{"compound": "In5P3As2", "space_group": "I-4m2", "system": "(100) surface, 8.4 Å film", "method": "DFT (PBE)", "electron affinity (EA) [eV]": 3.97}
{"compound": "ordered Ga0.5In0.5Sb(11-20) surface", "space_group": "P3m1", "system": "8.8 Å thick film", "method": "DFT (LDA)", "average nearest-neighbor distance [Å]": 2.648, "slab thickness d between the centres of the outermost atoms [Å]": 7.429, "minimum interatomic distance [Å]": 2.584}
{"compound": "TiGeSi", "space_group": "F222", "system": "(110) surface, 4.3 Å film", "method": "DFT (LDA)", "work function Φ [eV]": 3.97}
{"compound": "ordered Ge0.25Si0.75", "space_group": "P3m1", "method": "hybrid DFT (HSE06)", "computed energy gap [eV]": 0.96}
{"compound": "hafnium tungsten molybdenum nitride HfW2MoN4", "space_group": "Pm", "method": "DFT (r2SCAN)", "N(E) within ~0.4 eV of EF [states/eV per atom]": 0.397, "enthalpy of mixing ΔH_mix from the Pmn21 end members W3MoN4 and Hf3MoN4 [meV per atom]": -100.7}
{"compound": "lithium iron phosphide LiFeP", "space_group": "P4/nmm", "system": "substitutional Cu impurity at the Fe site (Cu_Fe), 1 out of 8", "method": "DFT (r2SCAN)", "a [Å]": 3.669, "lattice parameter c [Å]": 5.864, "⟨dNN⟩ (dopant site, 4-fold coordination) [Å]": 2.304, "ΔV_atom/V_atom [%]": 0.225}
{"compound": "calcite CaCO3", "space_group": "R-3c", "system": "neutral O vacancy, 40-atom cell, from the pure elements", "method": "DFT (PBEsol)", "E_f [eV]": 4.99}
{"compound": "4H-SnSe2", "space_group": "P63mc", "system": "isolated sheet, layer count 2", "method": "HSE06@PBE", "computed direct gap Eg,dir [eV]": 1.506, "observed": "bulk SnSe2 (CdI2 type, P-3m1): smallest direct gap = 1.62 eV (single crystal, 300 K, forbidden direct transitions, optical absorption edge)"}
{"compound": "ordered In0.5Ga0.25Al0.25P(11-20) surface", "space_group": "P3m1", "system": "6.1 Å thick film", "method": "HSE06@PBE", "ionization energy [eV]": 6.01}
{"compound": "Ta", "space_group": "Im-3m", "method": "DFT (r2SCAN)", "N(E) within ~0.2 eV of EF [states/eV per atom]": 1.222, "mean magnitude of the group velocity on the Fermi surface [10⁵ m/s]": 6.372}
{"compound": "scandium gallium oxide ScGaO3", "space_group": "R-3", "method": "HSEsol", "computed energy gap [eV]": 5.72}
{"compound": "ZrO2", "space_group": "P42/nmc", "system": "(100) surface, 9.0 Å film", "method": "DFT (PBE)", "remark": "doubtful: it includes the strain energy of another functional's geometry", "surface energy per unit area [J/m2]": 1.33, "observed": "ZrO2 (tetragonal, P42/nmc): mean surface energy = 0.9 J/m² (nanostructure, surface enthalpy, nanocrystalline samples, area from XRD crystallite size, oxide melt solution calorimetry)"}
{"compound": "ordered AlAs0.75Sb0.25", "space_group": "Pmm2", "system": "substitutional Te impurity at the Sb site (Te_Sb), 1 out of 4", "method": "DFT (r2SCAN)", "remark": "doubtful", "total spin magnetic moment of the cell [Bohr magnetons]": 0.103, "maximum spin magnetic moment on a single atom [Bohr magnetons]": 0.001}
{"compound": "Na-Cd-Pb compound Na2CdPb", "space_group": "F-43m", "system": "(110) surface, 5.3 Å thick film", "method": "WC", "N(E) within ~0.2 eV of EF [states/eV per atom]": 0.153}
{"compound": "Ge1 Sb2 Se4", "space_group": "R3m", "system": "isolated sheet, 1L nanosheet", "method": "hybrid DFT (HSE06)", "computed energy gap [eV]": 0.42}
{"compound": "As4 Ga4 Sc1 Ta2 Y1", "space_group": "C222", "system": "neutral Ta-site vacancy (V_Ta), supercell of 24 atoms", "method": "DFT (PBEsol)", "average nearest-neighbor outward relaxation at the defect site [Å]": 0.080, "maximum host-atom displacement Δr_max [Å]": 0.178}
{"compound": "titanium palladium silicide TiPdSi2", "space_group": "Pmn21", "system": "(100) surface, 3.9 Å thick film", "method": "PET-MAD-S 1.6 (machine-learned potential)", "surface energy per unit area [J/m2]": 1.39}
{"compound": "titanium iridium oxide TiIrO4", "space_group": "Cmmm", "system": "(010) surface, 13.1 Å thick film", "method": "DFT (PBE)", "average nearest-neighbor distance [Å]": 1.952, "slab thickness d between the centres of the outermost atoms [Å]": 12.38, "minimum interatomic distance [Å]": 1.819}
{"compound": "niobium molybdenum carbide NbMoC2", "space_group": "Pmm2", "system": "neutral Mo-site vacancy (V_Mo), supercell of 32 atoms", "method": "DFT (r2SCAN)", "N(E) within ~0.4 eV of EF [states/eV per atom]": 0.467}
{"compound": "δ-Pd2Al3(0001) surface", "system": "15.7 Å thick film", "method": "DFT (PBE)", "surface energy per unit area [J/m2]": 1.45}
{"compound": "ordered Al0.75In0.25As0.5Sb0.5", "space_group": "Fmm2", "method": "DFT (PBE)", "ΔEf [eV/atom]": -0.27}
{"compound": "vanadium titanium silicide VTiSi2", "space_group": "Cmmm", "system": "(010) surface, 4.2 Å thick film", "method": "DFT (PBEsol)", "work function Φ [eV]": 3.92}
{"compound": "monoclinic GaAlO3", "space_group": "C2/m", "system": "(100) surface, 17.5 Å film", "method": "DFT (PBE)", "remark": "doubtful: it includes the strain energy of another functional's geometry", "surface energy per unit area [J/m2]": 0.61}
{"compound": "indium aluminum nitride In2AlN3", "space_group": "Imm2", "system": "(010) surface, 15.2 Å thick film", "method": "DFT (PBE)", "ionization energy [eV]": 5.09}